DFT-r2SCAN run on BeB2O4 (I-42d) finished: E_f = -2.6 eV/atom